transition-state theory on optB88-vdW//r²SCAN+rVV10 predicts that tris(tert-butoxy)(hydroxy)silane adsorbed on a full inhibitor layer of butanethiol (bound by BuSH → C4H9S* + ½ H2; 6.1 per nm²), less one molecule per cell, on bare W(110) slab (1.48 nm² cell, gas at 10 Pa) (remark: not checked against measurements; the reference layer relaxed to a lower form; with estimated vibrations) has a log10 θeq of the intact molecule at 250 °C, neglecting reactions of -6.9.
optB88-vdW//r²SCAN+rVV10 gives the reaction Ru(EtCp)2 → C14H17Ru* + H* (by C-H scission; Ru(EtCp)2 = bis(ethylcyclopentadienyl)ruthenium) at a full inhibitor layer of (3-aminopropyl)triethoxysilane (bound by APTES → SiC9H22NO3* + ½ H2; 1.3 per nm²) on bare Ru(0001) slab (1.57 nm² cell) (remark: not checked against measurements; the inhibitors move aside, over an unknown barrier) an energy of the transition state with respect to the separated reactants of -0.14 eV, a surface reaction barrier starting from the adsorbed state of 1.03 eV, an ETS(inhibited) − ETS(uninhibited), each at its best site of 1.53 eV and a ΔE, separated reactants → adsorbed products of -1.06 eV.
r²SCAN+rVV10 gives Mo(CO)6 adsorbed on a full inhibitor layer of iodoethane (bound by EtI → C2H5* + I*; 1.7 per nm²), less one molecule per cell, on bare TiN(100) (1.78 nm² cell) (remark: its electronic state is in doubt) a nearest-neighbor distance from the molecule's O to surface Ti of 2.09 angstrom, a nearest-neighbor distance from the molecule's C to surface Ti of 2.15 angstrom, a Δz of the precursor's Mo from the undisturbed layer's top heavy atom, positive above it of 0.7 angstrom and a q_Bader of the adsorbed molecule of -1.13 e.
rev-vdW-DF2//r²SCAN+rVV10 predicts that the reaction Ru(EtCp)2 → Ru(EtCp)* + EtCp* (Ru(EtCp)2 = bis(ethylcyclopentadienyl)ruthenium) at a full inhibitor layer of aniline (bound by aniline → C6H6N* + H*; 2.7 per nm²), less one molecule per cell, on bare a-Al₂O₃ (1.11 nm² cell) (remark: not checked against measurements; one patch of a glass that a learned potential made) has a ΔE, separated reactants → adsorbed products of 2.51 eV.
transition-state theory on optB88-vdW//r²SCAN+rVV10 gives the reaction O-H* + RuCp2 → O-Ru(C5H5)* + CpH (RuCp2 = bis(cyclopentadienyl)ruthenium) on ZnO(0001) (wurtzite, hydroxylated, bridging OH 5.6/nm²) (1.08 nm² cell, gas at 10 Pa) (remark: r2SCAN+rVV10 missed its lab check on sticking probabilities; the polar slab has an unscreened field) an Arrhenius activation energy of the reaction from the adsorbed state at 250 °C of 1.56 eV, a log k (base 10, k in s⁻¹) for the surface reaction from the adsorbed state at 250 °C of -3.5, a common logarithm of the rate coefficient for the reverse process (per second) at 250 °C of 8.6 and a log10 of the fraction of impinging molecules that react at 250 °C of -13.0.
transition-state theory on HSE06-D3(BJ)//r²SCAN+rVV10 gives the reaction O-[C10H23Si]* + HfCl4 → O-HfCl3* + [C10H23Si]Cl at a full inhibitor layer of (dimethylamino)dimethyl(octyl)silane (bound by SiMe2(nOct)(NMe2) + H* → SiC10H23* + C2H7N; 2.8 per nm²), less one molecule per cell, on amorphous SiO₂ surface with an OH density of 4.1 nm⁻² (1.45 nm² cell, gas at 10 Pa) (remark: not checked against measurements; an unconfirmed saddle; one patch of a glass that a learned potential made; the reference layer relaxed to a lower form; the slab has a lower form; with estimated vibrations) a log k (base 10, k in s⁻¹) for the surface reaction from the adsorbed state at 250 °C of -9.0.
rev-vdW-DF2//r²SCAN+rVV10 gives trimethoxy(propyl)silane adsorbed on bare cubic TaN(100), distorted (1.54 nm² cell) (remark: not checked against measurements; a structure isn't fully relaxed; its electronic state is in doubt; the ideal slab's distortion is peculiar to this cell) a non-dissociative adsorption energy (negative if bound) of -2.81 eV.
transition-state theory on ωB97M-V//r²SCAN+rVV10 predicts that the reaction Si-H* + Hf(MeCp)2Me(OMe) → Si-Hf(MeCp)2(OMe)* + CH4 (Hf(MeCp)2Me(OMe) = methoxo(methyl)bis(methylcyclopentadienyl)hafnium) on Si(100)-(2×1), with one NH2 and one H on each dimer, and every NH2 on the same side of the row (1.18 nm² cell, gas at 10 Pa) (remark: r2SCAN+rVV10 missed its lab check on sticking probabilities; crowded by its periodic images; with estimated vibrations) has a log10 of the site-normalized net reaction rate in s⁻¹ at 150 °C, with competing channels neglected of -14.8, a log10 of the site-normalized net reaction rate in s⁻¹ at 250 °C, with competing channels neglected of -12.8, a log10 of the site-normalized net reaction rate in s⁻¹ at 350 °C, with competing channels neglected of -11.4 and a log10 of the site-normalized net reaction rate in s⁻¹ at 450 °C, with competing channels neglected of -10.3.